Computed values

r2SCAN+rVV10 run on SrCo2Ge2 (I4/mmm, tetragonal) finished: density = 6.61 g/cm³, energy above competing phases = -17 meV/atom, cohesive energy = 4.38 eV/atom, states at Fermi level = 0.29 per eV per atom
r²SCAN run on Sc2Au2Sn (P4/mbm, tetragonal) finished: density = 9.83 g/cm³, energy above competing phases = 50 meV/atom, cohesive energy = 4.44 eV/atom, states at Fermi level = 0.34 per eV per atom